Within r2SCAN+rVV10, the bismuth mercury sulfide Bi2HgS4 [C2/m] is found to have a density of 6.20 g/cm³, an energy above competing phases of 52 meV/atom and a cohesive energy of 2.94 eV/atom. Measurements on Bi2HgS4 (grumiplucite, C2/m) find a density of 7.02 g/cm³ (calculated from X-ray cell).

Within r2SCAN, a helium interstitial defect in strontium niobium oxide SrNb6O16 [Cm] is found to have a binding energy of one added He atom of -0.18 eV, a volume that one added He atom takes up of 1.1 Å³ and a change of the cell's net moment with one He atom added of 0.00 μB.